rock salt neptunium phosphide
functional: r2SCAN-L
formation energy per atom: -1.35 eV atom⁻¹